Q: What does r2SCAN on r2SCAN+rVV10 geometries give for an F atom (in ClF, which has no bond to the surface; bonded to Cl) of reacted ClF3 (split into ClF (with no bond to the surface), CH3F (with CH3 from the slab, with no bond to the surface) and F (on Si)) on CH3-terminated α-cristobalite SiO2(101) (4.9 Si-CH3/nm²) (adsorbed at an areal density of 0.61/nm²) (remark: other products may be lower; less sure, as electrons probably drifted into a level that the hole pulls down)?
A: The Bader charge on F in the core-hole state, including the charge of the hole is 0.14 e and the screening electrons gained by the adsorbate with the core hole (Bader count, which overstates charge transfer) is 0.24.

Task: estimate the r2SCAN on r2SCAN+rVV10 geometries result for an F atom (bonded to C; one of 6 alike) of intact adsorbed hexafluoroacetylacetone (enol) on monoclinic HfO2 (-111) surface after fluorination (18.3 × 10¹⁴ F atoms/cm²) (adsorbed at an areal density of 0.76/nm²) (remark: the surface is metastable, as it has a lower form; a bond of the surface opens).
Answer: ground-state Bader charge of F -0.64 e, Bader charge on F in the core-hole state, including the charge of the hole 0.08 e, screening electrons gained by the adsorbate with the core hole (Bader count, which overstates charge transfer) 0.05 and range of initial-state F 1s core-level shifts among like atoms (max − min) 0.15 eV

Task: estimate the r2SCAN on r2SCAN+rVV10 geometries result for an F atom (in a molecule with no bond to the surface; bonded to H; accepting 2 H bonds from O, donating an H bond to O) of intact adsorbed HF on amorphous Al2O3 with a surface OH density of 7.2 nm⁻² (adsorbed at an areal density of 0.90/nm²) (remark: one small patch, and a learned potential made the glass; the surface is metastable, as it has a lower form; at best metastable, as a reacted form is lower).
Answer: ground-state Bader charge of F -0.81 e, Bader charge on F in the core-hole state, including the charge of the hole 0.01 e and screening electrons gained by the adsorbate with the core hole (Bader count, which overstates charge transfer) 0.18